Simulation summary

Compound  System  Functional  Remark  ΔE_r (each adsorbed species calculated separately) [eV]
CH3* + O* → CH2* + OH* on Ru(0001)  -  r2SCAN+rVV10//rev-vdW-DF2  not checked against measurements  0.57
*NH3 → *NH2 + *H on Mo(110) predosed with bromine to 3.6 atoms nm⁻²  surface cell area 1.12 nm²  rev-vdW-DF2  not checked against measurements  -0.79